{"compound": "LuInC3N6", "space_group": "R3c", "method": "HSE", "hole effective mass (harmonic mean over directions) [m0]": 1.306, "modulus of rigidity (Hill average) [GPa]": 29.15, "Hill-averaged Young's modulus [GPa]": 78.25, "Γ-point frequency of the computational cell's topmost phonon branch [cm^-1]": 2302, "ΔE_mix vs. R-3c Lu2C3N6 and R-3c In2C3N6 [meV/atom]": 7.650, "polycrystalline Poisson's ratio ν (Hill average)": 0.342}
{"compound": "Sc2SiGeSe6", "space_group": "R3", "method": "r2SCAN+D3(BJ)", "lattice constant a [angstrom]": 6.525, "unit-cell edge length c [angstrom]": 19.92, "ρ_calc [g cm⁻³]": 4.508, "mean distance to the closest neighbouring atom [angstrom]": 2.395, "minimum distance from Sc to its nearest neighbors [angstrom]": 2.721, "maximum first-shell bond length around scandium [angstrom]": 2.760}
{"compound": "AuAlS2", "space_group": "C2/c", "system": "-0.75% biaxial strain in the (001) plane", "method": "r²SCAN", "volume per atom [Å³/atom]": 18.8}
{"compound": "Rb2Ag2SeTe", "space_group": "P-6m2", "method": "GGA-PBEsol", "lowest q = 0 optical phonon frequency ν_opt (minus sign if imaginary) [cm^-1]": 38.46}
{"compound": "CdSnGeZnS4", "space_group": "Pm", "method": "r²SCAN", "average first-shell bond length around the S site [angstrom]": 2.525}
{"compound": "MgSc3Mn2", "space_group": "P4/mmm", "method": "r²SCAN", "remark": "doubtful: it relaxed to a cell whose proportions differ from the given one's by over 8%", "formation energy from the elements [eV/atom]": -0.09}
{"compound": "HgSc4As4S", "space_group": "R3m", "method": "r²SCAN", "volume per atom [Å³/atom]": 27.9}
{"compound": "In5P3AsSb", "space_group": "Cm", "system": "+2.25% biaxial strain in the (001) plane, other dimensions held", "method": "GW (G0W0 from HSE06)", "computed bandgap [eV]": 0.51}